Calculated properties

| compound | symmetry | theory | result |
|---|---|---|---|
| C5H13NO7 | P21 | r2SCAN with spin–orbit coupling | hole-band spin splitting 2 meV; spin splitting of the conduction band 0.00 meV |
| RbAgPu2Cl8 | P2/m | r2SCAN+rVV10 shifted to the HSE06 gap | long-wavelength index of refraction 1.73; ion-clamped dielectric constant 2.98; RI at 589 nm 1.75; long-wavelength Δn 0.095; Δn(589 nm) 0.106; V_d 40 |